1. orthorhombic Cs₂Rb₂TeSe [Imma, No. 74]: DFT-r2SCAN (remark: doubtful: it includes the strain energy of another functional's geometry) formation energy from the elements -1.24 eV per atom